[DFT-PBEsol] Ca5Ga [P4/mmm], (101) surface, 10.9 Å film: mean nearest-neighbour (NN) spacing = 3.339 Å, extent of the slab's atomic coordinates along the surface normal = 10.17 Å, minimum interatomic distance = 3.016 Å
[DFT-HSE06] Ba4Au3Zn [No. 25], point defect V_{Zn}^{0}, supercell size: 32 atoms: average DOS within approximately ±0.4 eV of the Fermi level = 0.663 states/eV per atom
[HISS] titanium monosulfide [No. 187], point defect Br_{S}, site fraction 1/18: average DOS within approximately ±0.4 eV of the Fermi level = 0.159 states/eV per atom
[DFT-r2SCAN] La2Pt3AgSn4 [P-4m2]: average DOS within approximately ±0.4 eV of the Fermi level = 0.427 states/eV per atom
[PET-OMAD-S (machine-learned potential)] ScAgGa [P-6m2], neutral Sc vacancy, 36-atom cell, from the pure elements: defect formation energy = 2.48 eV
[OFR2] Ta6S11Br [No. 143], widely separated impurity pair: average DOS within approximately ±0.4 eV of the Fermi level = 0.532 states/eV per atom
[DFT-PBEsol] In2S2Se [No. 109], point defect Po_{S}, site fraction 1/16: theoretical largest gap near EF = 1.409 eV, theoretical occupied-unoccupied gap = 1.409 eV
[DFT-PBEsol] (001)-oriented LaAuS2 surface [No. 51], film thickness 17.3 Å: CBM depth below vacuum = 4.06 eV
[MACE-MPA-0+D3(BJ) (machine-learned potential)] LiH3SO [No. 12]: largest normal-mode wavenumber at the simulation cell's Brillouin-zone center = 3712 cm⁻¹
[rVV10] Co3RhTe4Br4 [No. 160]: elastic stiffness constant C44 = 7.43 GPa, largest normal-mode wavenumber at the simulation cell's Brillouin-zone center = 248.2 cm⁻¹, mixing energy relative to CoTeBr and RhTeBr in the R3m structure = 5.403 meV atom⁻¹, Voigt-Reuss-Hill Poisson ratio ν_VRH = 0.300
[DFT (LDA)] AgCuNiSn [No. 11], point defect V_{Cu}^{0}, supercell size: 32 atoms: average DOS within approximately ±0.4 eV of the Fermi level = 0.416 states/eV per atom
[MEAM (force field)] Mn2Fe4Co [No. 160] (remark: without LO-TO splitting): highest optical phonon frequency at Γ = 287 cm⁻¹